Relaxed structures from a DFT study of Cr on Ge's site at the 30° Shockley partial in Ge (Fd-3m)

They can include metastable forms and reference structures, such as a clean host or a free molecule. Learned potentials proposed many of the starting structures, and made any amorphous part.

The defect in the dipole's cell (CrGe575, charge -1, net moment 3 μB), relaxed in r2SCAN:
576
Lattice="21.4749 -19.7064 0.976 20.3655 19.7064 -0.8394 0 0 16.0607" pbc="T T T"
Ge 12.512 9.425 -0.326
Ge 28.771 10.247 -0.292
Ge 17.225 6.144 -0.157
Ge 26.497 6.955 -0.198
Ge 26.472 9.405 -0.204
Ge 14.852 10.238 -0.209
Ge 14.876 12.708 -0.188
Ge 17.28 3.686 -0.089
Ge 24.249 3.678 -0.08
Ge 24.19 6.133 -0.136
Ge 19.547 6.957 -0.131
Ge 19.525 9.416 -0.147
Ge 21.845 10.232 -0.147
Ge 21.852 12.691 -0.117
Ge 17.217 13.518 -0.124
Ge 24.167 13.512 -0.147
Ge 24.205 15.969 -0.08
Ge 21.945 2.857 -0.047
Ge 17.277 15.98 -0.05
Ge 19.618 16.807 -0.026
Ge 19.751 -0.417 0.092
Ge 15.2 0.404 0.078
Ge 22.053 0.401 0.07
Ge 19.89 -2.873 0.199
Ge 12.935 -0.43 0.156
Ge 12.97 -2.902 0.287
Ge 26.875 -2.876 0.291
Ge 29.324 -6.957 0.447
Ge 10.746 -6.305 0.455
Ge 10.741 -3.898 0.457
Ge 31.663 -3.657 0.53
Ge 8.41 -7.028 0.578
Ge 31.668 -6.132 0.575
Ge 6.141 -2.896 0.698
Ge 34.025 -2.852 0.887
Ge 6.204 -0.41 0.874
Ge 3.948 0.428 0.97
Ge 41.285 -0.425 1.098
Ge 38.997 0.414 1.15
Ge 4.231 2.886 1.199
Ge 34.229 -0.393 1.317
Ge 6.601 3.687 1.282
Ge 6.646 6.153 1.372
Ge 34.547 3.758 1.474
Ge 34.575 6.198 1.522
Ge 8.996 6.937 1.588
Ge 29.956 6.99 1.645
Ge 32.242 2.978 1.679
Ge 29.942 9.433 1.68
Ge 11.35 10.253 1.664
Ge 9.6 -0.654 1.793
Ge 11.435 2.81 1.758
Ge 13.755 3.671 1.838
Ge 27.717 3.675 1.833
Ge 13.712 6.137 1.755
Ge 27.666 6.134 1.793
Ge 16.041 6.958 1.834
Ge 16.028 9.423 1.812
Ge 25.313 10.225 1.812
Ge 25.312 12.675 1.84
Ge 18.458 2.861 1.945
Ge 25.416 2.858 1.932
Ge 20.771 3.678 1.947
Ge 20.713 6.135 1.886
Ge 23.027 6.952 1.871
Ge 23.001 9.407 1.857
Ge 18.358 10.237 1.857
Ge 18.373 12.698 1.886
Ge 20.7 13.517 1.9
Ge 30.035 -0.408 2.045
Ge 20.752 15.976 1.973
Ge 23.075 16.806 1.952
Ge 16.287 -0.42 2.139
Ge 23.226 -0.423 2.089
Ge 11.749 0.382 2.136
Ge 18.587 0.406 2.098
Ge 25.512 0.403 2.063
Ge 18.758 -16.819 2.177
Ge 21.082 -15.989 2.162
Ge 21.134 -13.53 2.241
Ge 21.064 -3.694 2.22
Ge 16.421 -2.877 2.229
Ge 23.375 -2.877 2.229
Ge 16.517 -12.694 2.294
Ge 23.461 -12.711 2.262
Ge 16.52 -10.243 2.325
Ge 23.478 -10.249 2.298
Ge 18.831 -9.424 2.29
Ge 18.809 -6.969 2.281
Ge 25.795 -6.972 2.335
Ge 14.171 -6.169 2.344
Ge 21.121 -6.15 2.274
Ge 14.129 -3.714 2.292
Ge 28.081 -3.684 2.343
Ge 32.201 0.625 2.343
Ge 11.892 -9.468 2.445
Ge 25.807 -9.435 2.351
Ge 28.123 -6.149 2.424
Ge 9.582 -3.012 2.431
Ge 30.405 -2.827 2.443
Ge 30.492 -10.283 2.524
Ge 11.88 -7.028 2.474
Ge 32.848 -6.974 2.606
Ge 7.254 -6.218 2.604
Ge 7.276 -3.78 2.651
Ge 35.192 -6.169 2.791
Ge 7.579 0.374 2.799
Ge 35.237 -3.7 2.87
Ge 37.605 -2.899 2.945
Ge 2.832 -0.427 2.969
Ge 0.548 0.416 3.023
Ge 37.882 -0.437 3.153
Ge 35.62 0.396 3.235
Ge 7.801 2.822 3.272
Ge 35.69 2.881 3.425
Ge 10.176 6.079 3.633
Ge 33.423 7.006 3.551
Ge 10.172 3.583 3.691
Ge 31.092 3.874 3.658
Ge 31.086 6.282 3.67
Ge 12.513 6.933 3.739
Ge 12.517 9.415 3.699
Ge 28.787 10.234 3.716
Ge 26.505 6.961 3.809
Ge 26.477 9.413 3.806
Ge 14.853 10.238 3.81
Ge 14.874 12.71 3.836
Ge 14.95 2.855 3.892
Ge 28.861 2.879 3.854
Ge 17.272 3.678 3.931
Ge 24.252 3.681 3.935
Ge 17.218 6.139 3.86
Ge 24.197 6.137 3.877
Ge 19.541 6.955 3.885
Ge 19.524 9.414 3.867
Ge 21.845 10.233 3.868
Ge 21.858 12.693 3.896
Ge 17.214 13.517 3.899
Ge 24.177 13.515 3.864
Ge 24.225 15.973 3.929
Ge 28.899 0.408 4.033
Ge 21.948 2.86 3.967
Ge 17.269 15.979 3.977
Ge 19.607 16.807 3.996
Ge 19.782 -0.416 4.104
Ge 26.631 -0.416 4.109
Ge 15.076 0.401 4.128
Ge 22.074 0.405 4.088
Ge 22.218 -16.818 4.161
Ge 17.628 -15.984 4.209
Ge 24.558 -15.988 4.191
Ge 17.592 -3.697 4.238
Ge 19.894 -2.871 4.215
Ge 12.768 -0.456 4.235
Ge 17.666 -13.526 4.281
Ge 24.618 -13.526 4.273
Ge 19.982 -12.704 4.258
Ge 26.958 -12.715 4.345
Ge 19.991 -10.245 4.294
Ge 15.363 -9.425 4.343
Ge 22.31 -9.428 4.302
Ge 15.343 -6.975 4.34
Ge 22.291 -6.969 4.292
Ge 17.648 -6.152 4.29
Ge 24.612 -6.155 4.325
Ge 24.558 -3.696 4.262
Ge 12.972 -2.904 4.309
Ge 26.873 -2.866 4.309
Ge 13.064 -10.269 4.422
Ge 26.985 -10.245 4.374
Ge 29.324 -9.432 4.501
Ge 29.333 -6.949 4.457
Ge 10.699 -6.176 4.478
Ge 10.683 -3.712 4.489
Ge 31.681 -3.605 4.508
Ge 8.405 -7.025 4.591
Ge 31.673 -6.098 4.563
Ge 6.185 -2.926 4.704
Ge 6.401 -0.459 4.82
Ge 34.075 -2.859 4.877
Ge 4.1 0.407 4.934
Ge 32.303 0.634 4.913
Ge 34.448 -0.421 5.226
Ge 41.233 -0.427 5.154
Ge 38.951 0.415 5.217
Ge 4.255 2.877 5.202
Ge 6.616 3.679 5.277
Ge 6.657 6.15 5.377
Ge 34.583 3.775 5.455
Ge 34.589 6.212 5.532
Ge 32.286 2.992 5.568
Ge 9.002 6.94 5.598
Ge 29.946 7.025 5.713
Ge 29.938 9.458 5.722
Ge 11.346 10.274 5.672
Ge 11.404 2.792 5.789
Ge 13.702 6.123 5.78
Ge 27.656 6.159 5.816
Ge 16.027 9.416 5.828
Ge 25.311 10.225 5.825
Ge 30.267 -0.362 5.944
Ge 13.738 3.651 5.862
Ge 27.701 3.706 5.855
Ge 20.715 6.137 5.9
Ge 16.034 6.95 5.852
Ge 23.028 6.953 5.884
Ge 23.001 9.407 5.871
Ge 18.358 10.231 5.873
Ge 18.379 12.693 5.9
Ge 25.306 12.674 5.859
Ge 20.706 13.515 5.913
Ge 18.463 2.863 5.958
Ge 25.411 2.866 5.953
Ge 20.774 3.68 5.963
Ge 20.762 15.975 5.982
Ge 23.087 16.807 5.96
Ge 16.323 -0.421 6.11
Ge 23.219 -0.418 6.125
Ge 18.612 0.409 6.09
Ge 25.507 0.41 6.107
Ge 18.754 -16.817 6.2
Ge 21.078 -15.984 6.185
Ge 21.066 -3.69 6.238
Ge 16.427 -2.877 6.238
Ge 23.377 -2.872 6.249
Ge 21.133 -13.524 6.259
Ge 16.529 -12.684 6.304
Ge 23.459 -12.701 6.281
Ge 16.525 -10.235 6.34
Ge 23.482 -10.239 6.314
Ge 18.836 -9.418 6.307
Ge 18.811 -6.964 6.301
Ge 25.808 -6.956 6.349
Ge 21.123 -6.146 6.293
Ge 14.135 -3.714 6.314
Ge 11.575 0.356 6.26
Ge 11.894 -9.464 6.433
Ge 25.813 -9.422 6.368
Ge 11.886 -7.028 6.437
Ge 14.177 -6.168 6.352
Ge 28.141 -6.128 6.433
Ge 28.104 -3.656 6.354
Ge 30.44 -2.796 6.433
Ge 30.494 -10.279 6.538
Ge 32.835 -6.945 6.616
Ge 7.247 -6.226 6.626
Ge 9.549 -3 6.58
Ge 7.254 -3.789 6.699
Ge 35.184 -6.159 6.812
Ge 35.226 -3.689 6.904
Ge 2.902 -0.425 6.927
Ge 7.392 0.413 6.925
Ge 37.588 -2.888 6.969
Ge 0.618 0.417 6.993
Ge 37.767 -0.418 7.209
Ge 9.529 -0.648 7.258
Ge 35.477 0.45 7.306
Ge 7.764 2.847 7.306
Ge 35.66 2.919 7.448
Ge 31.147 3.729 7.643
Ge 33.43 7.016 7.563
Ge 10.154 3.592 7.713
Ge 10.167 6.087 7.652
Ge 31.13 6.182 7.669
Ge 12.511 9.431 7.711
Ge 28.77 10.254 7.739
Ge 12.504 6.944 7.754
Ge 26.49 6.972 7.827
Ge 26.469 9.418 7.822
Ge 14.853 10.238 7.823
Ge 14.876 12.709 7.847
Ge 14.966 2.853 7.904
Ge 28.867 2.9 7.855
Ge 17.28 3.686 7.945
Ge 17.225 6.145 7.875
Ge 24.189 6.138 7.895
Ge 19.548 6.958 7.902
Ge 19.526 9.416 7.885
Ge 21.846 10.233 7.885
Ge 21.852 12.692 7.915
Ge 17.218 13.517 7.908
Ge 24.169 13.511 7.885
Ge 29.074 0.452 7.95
Ge 21.945 2.859 7.985
Ge 24.247 3.682 7.956
Ge 17.279 15.979 7.984
Ge 24.205 15.969 7.952
Ge 19.621 16.808 8.005
Ge 19.754 -0.415 8.132
Ge 26.768 -0.4 8.081
Ge 15.198 0.404 8.112
Ge 22.056 0.404 8.118
Ge 22.235 -16.816 8.17
Ge 17.617 -15.981 8.229
Ge 24.573 -15.988 8.195
Ge 19.894 -2.87 8.234
Ge 12.934 -0.43 8.189
Ge 17.663 -13.522 8.299
Ge 24.627 -13.526 8.281
Ge 19.981 -12.701 8.276
Ge 19.996 -10.242 8.31
Ge 22.316 -9.421 8.319
Ge 22.303 -6.961 8.307
Ge 17.641 -6.147 8.307
Ge 24.626 -6.142 8.34
Ge 17.59 -3.691 8.256
Ge 24.576 -3.681 8.276
Ge 12.97 -2.901 8.318
Ge 26.9 -2.854 8.325
Ge 26.967 -12.719 8.354
Ge 13.051 -10.245 8.437
Ge 26.989 -10.246 8.387
Ge 15.361 -9.426 8.359
Ge 15.335 -6.976 8.357
Ge 29.325 -9.425 8.515
Ge 29.331 -6.938 8.476
Ge 10.747 -6.303 8.485
Ge 10.741 -3.897 8.488
Ge 31.664 -3.576 8.538
Ge 8.409 -7.023 8.608
Ge 31.665 -6.075 8.582
Ge 6.142 -2.897 8.729
Ge 34.046 -2.83 8.905
Ge 6.202 -0.411 8.906
Ge 3.946 0.428 9.002
Ge 41.305 -0.426 9.127
Ge 39.025 0.417 9.178
Ge 4.232 2.887 9.23
Ge 34.306 -0.378 9.308
Ge 6.602 3.689 9.313
Ge 6.648 6.158 9.402
Ge 34.568 3.78 9.498
Ge 34.59 6.216 9.551
Ge 8.997 6.945 9.618
Ge 32.256 3.043 9.684
Ge 29.958 7.014 9.686
Ge 29.943 9.451 9.715
Ge 11.342 10.286 9.69
Ge 9.598 -0.655 9.825
Ge 11.435 2.81 9.788
Ge 13.712 6.138 9.786
Ge 27.663 6.17 9.819
Ge 16.028 9.425 9.844
Ge 25.315 10.224 9.847
Ge 13.755 3.671 9.87
Ge 27.708 3.725 9.865
Ge 20.715 6.135 9.918
Ge 16.041 6.96 9.866
Ge 23.028 6.953 9.905
Ge 23.003 9.407 9.889
Ge 18.358 10.238 9.889
Ge 18.372 12.7 9.919
Ge 25.313 12.674 9.873
Ge 20.7 13.517 9.933
Ge 30.104 -0.342 10.039
Ge 18.461 2.862 9.976
Ge 25.427 2.865 9.962
Ge 20.774 3.679 9.981
Ge 20.751 15.977 10.006
Ge 23.075 16.806 9.985
Ge 23.283 -0.41 10.116
Ge 18.588 0.408 10.133
Ge 25.595 0.41 10.096
Ge 18.766 -16.816 10.207
Ge 21.088 -15.985 10.193
Ge 16.289 -0.42 10.172
Ge 11.747 0.382 10.168
Ge 32.287 0.682 10.223
Ge 21.139 -13.525 10.271
Ge 16.53 -12.68 10.323
Ge 23.466 -12.704 10.293
Ge 23.484 -10.241 10.329
Ge 18.84 -9.414 10.32
Ge 18.818 -6.96 10.311
Ge 21.132 -6.14 10.305
Ge 14.13 -3.711 10.323
Ge 21.081 -3.683 10.251
Ge 16.423 -2.876 10.261
Ge 23.397 -2.865 10.266
Ge 16.529 -10.232 10.355
Ge 25.813 -9.423 10.382
Ge 25.807 -6.956 10.366
Ge 14.173 -6.165 10.375
Ge 28.104 -3.655 10.381
Ge 11.896 -9.46 10.477
Ge 11.882 -7.022 10.505
Ge 28.135 -6.126 10.455
Ge 9.581 -3.012 10.462
Ge 30.42 -2.771 10.475
Ge 30.492 -10.273 10.554
Ge 32.831 -6.926 10.635
Ge 7.255 -6.22 10.637
Ge 7.276 -3.781 10.683
Ge 35.187 -6.155 10.818
Ge 7.577 0.375 10.831
Ge 35.228 -3.688 10.906
Ge 37.603 -2.895 10.974
Ge 2.83 -0.427 11.004
Ge 0.546 0.416 11.061
Ge 37.91 -0.439 11.176
Ge 35.658 0.4 11.253
Ge 7.801 2.823 11.302
Ge 35.694 2.883 11.452
Ge 33.433 7.015 11.581
Ge 10.172 3.585 11.72
Ge 31.104 3.888 11.687
Ge 10.175 6.083 11.661
Ge 31.1 6.29 11.701
Ge 12.512 9.428 11.721
Ge 12.51 6.942 11.764
Ge 26.479 9.411 11.843
Ge 14.85 10.246 11.839
Ge 28.789 10.232 11.756
Ge 14.95 2.854 11.921
Ge 28.866 2.92 11.856
Ge 17.218 6.139 11.89
Ge 24.202 6.134 11.908
Ge 19.542 6.955 11.917
Ge 26.509 6.959 11.85
Ge 19.524 9.415 11.898
Ge 21.845 10.233 11.9
Ge 14.866 12.719 11.867
Ge 21.858 12.693 11.927
Ge 17.209 13.521 11.93
Ge 24.178 13.513 11.897
Ge 21.957 2.86 11.997
Ge 17.273 3.679 11.961
Ge 24.261 3.679 11.969
Ge 17.261 15.982 12.01
Ge 24.225 15.972 11.962
Ge 19.601 16.808 12.028
Ge 19.801 -0.413 12.128
Ge 26.765 -0.375 12.149
Ge 22.1 0.405 12.109
Ge 29.058 0.488 12.092
Ge 22.218 -16.817 12.194
Ge 17.629 -15.98 12.237
Ge 24.558 -15.986 12.222
Ge 19.901 -2.869 12.244
Ge 15.075 0.401 12.158
Ge 17.671 -13.523 12.311
Ge 24.619 -13.524 12.304
Ge 19.986 -12.699 12.289
Ge 19.996 -10.24 12.324
Ge 22.316 -9.42 12.333
Ge 22.302 -6.959 12.322
Ge 17.652 -6.148 12.319
Ge 17.598 -3.694 12.267
Ge 24.593 -3.676 12.298
Ge 12.971 -2.904 12.34
Ge 12.767 -0.456 12.265
Ge 26.959 -12.711 12.375
Ge 26.987 -10.24 12.404
Ge 15.369 -9.42 12.374
Ge 15.347 -6.971 12.37
Ge 24.626 -6.139 12.358
Ge 26.914 -2.836 12.36
Ge 13.071 -10.263 12.452
Ge 29.326 -9.422 12.531
Ge 29.335 -6.935 12.492
Ge 10.7 -6.176 12.511
Ge 10.683 -3.713 12.52
Ge 8.406 -7.026 12.627
Ge 31.661 -6.044 12.601
Ge 31.646 -3.524 12.604
Ge 6.184 -2.927 12.736
Ge 32.283 0.586 12.714
Ge 34.067 -2.833 12.909
Ge 6.4 -0.459 12.852
Ge 4.098 0.407 12.967
Ge 34.438 -0.393 13.218
Ge 41.222 -0.425 13.194
Ge 4.254 2.877 13.233
Ge 38.934 0.413 13.26
Ge 6.615 3.679 13.307
Ge 6.656 6.15 13.406
Ge 34.569 3.763 13.481
Ge 32.293 2.915 13.562
Ge 34.588 6.201 13.562
Ge 9.001 6.941 13.627
Ge 11.343 10.278 13.698
Ge 11.404 2.793 13.818
Ge 13.7 6.126 13.804
Ge 29.955 7.004 13.752
Ge 29.943 9.442 13.758
Ge 13.737 3.653 13.889
Ge 27.721 3.683 13.898
Ge 20.717 6.135 13.929
Ge 27.665 6.138 13.855
Ge 16.033 6.952 13.88
Ge 23.03 6.951 13.914
Ge 16.025 9.418 13.856
Ge 23.002 9.405 13.902
Ge 18.357 10.232 13.902
Ge 25.313 10.22 13.861
Ge 18.376 12.694 13.93
Ge 25.307 12.67 13.893
Ge 20.704 13.516 13.943
Cr 30.41 -0.322 14.031
Ge 18.466 2.862 13.987
Ge 25.424 2.858 13.985
Ge 20.777 3.679 13.991
Ge 20.759 15.975 14.012
Ge 23.085 16.807 13.99
Ge 16.326 -0.421 14.135
Ge 23.246 -0.417 14.146
Ge 18.617 0.408 14.111
Ge 25.544 0.401 14.127
Ge 18.746 -16.818 14.231
Ge 21.073 -15.986 14.216
Ge 21.13 -13.527 14.29
Ge 16.526 -12.689 14.333
Ge 23.457 -12.703 14.311
Ge 23.479 -10.242 14.344
Ge 18.836 -9.42 14.337
Ge 18.812 -6.965 14.33
Ge 21.125 -6.147 14.322
Ge 14.135 -3.716 14.344
Ge 21.071 -3.69 14.265
Ge 16.427 -2.878 14.266
Ge 23.383 -2.872 14.276
Ge 11.575 0.357 14.289
Ge 16.525 -10.238 14.37
Ge 25.809 -9.426 14.399
Ge 25.806 -6.961 14.382
Ge 14.178 -6.17 14.382
Ge 28.138 -3.66 14.405
Ge 11.895 -9.469 14.465
Ge 11.886 -7.031 14.469
Ge 28.134 -6.131 14.469
Ge 30.492 -10.278 14.566
Ge 32.827 -6.94 14.64
Ge 9.549 -3.001 14.611
Ge 30.442 -2.74 14.607
Ge 7.247 -6.226 14.658
Ge 7.254 -3.789 14.731
Ge 35.174 -6.151 14.844
Ge 35.212 -3.68 14.931
Ge 37.575 -2.886 15.002
Ge 2.897 -0.425 14.96
Ge 0.61 0.416 15.029
Ge 7.394 0.413 14.954
Ge 37.717 -0.414 15.248
Ge 9.53 -0.648 15.287
Ge 35.406 0.449 15.346
Ge 7.764 2.846 15.336
Ge 35.643 2.913 15.481
Ge 33.42 6.993 15.592
Ge 10.154 3.591 15.742
Ge 31.139 3.637 15.663
Ge 10.166 6.086 15.681
Ge 31.132 6.115 15.7
Ge 12.505 6.94 15.781
Ge 28.861 2.786 15.891
Ge 14.965 2.853 15.932
Ge 29.02 0.301 15.977
Ge 22.231 -16.818 16.2
Ge 24.569 -15.991 16.225
Ge 26.711 -0.422 16.159
Ge 17.604 -15.988 16.261
Ge 17.656 -13.529 16.33
Ge 24.623 -13.53 16.311
Ge 19.974 -12.708 16.307
Ge 19.99 -10.249 16.34
Ge 22.309 -9.43 16.349
Ge 22.293 -6.972 16.337
Ge 17.637 -6.152 16.336
Ge 17.586 -3.695 16.284
Ge 24.56 -3.7 16.306
Ge 26.963 -12.725 16.385
Ge 26.984 -10.254 16.417
Ge 15.355 -9.437 16.389
Ge 15.331 -6.984 16.387
Ge 24.613 -6.157 16.37
Ge 13.045 -10.262 16.468
Ge 29.32 -9.439 16.547
